Simulation summary

1. amorphous-phase InGaZnO$_{4}$, O atom (bonded to 1 In, 1 Ga and 2 Zn; 3.38 Å from the defect) at an O vacancy (charge +2; the missing O was bonded to 2 In, 1 Ga and 1 Zn; nearest metals In at 2.3 Å, Zn at 2.4 Å, In at 2.5 Å, Ga at 2.8 Å and Zn at 3.3 Å): HSE06 on r2SCAN geometries (remark: such values missed their lab check; a learned potential made the glass) ¹⁷O C_Q 3.07 MHz